First-principles data

Compound  Symmetry  System  Method  Remark  Enthalpy of formation [eV per atom]
stannite CuZn2InS4  I-42m  -  PET-MAD-S 1.6 (machine-learned potential)  -  -0.84
Hf2SSe3  P-3m1  P-3m1 site ordering, fraction of unlike pairs = 25%  r2SCAN meta-GGA  doubtful: it includes the strain energy of another functional's geometry  -1.61